Computed values

AlOCl in Pmmn; r²SCAN+rVV10 shifted to the HSE06 gap; refractive index at long wavelengths: 1.74; electronic permittivity: 3.03; refractive index at 589 nm: 1.76; birefringence at long wavelengths: 0.112; birefringence at 589 nm: 0.118; Abbe number: 63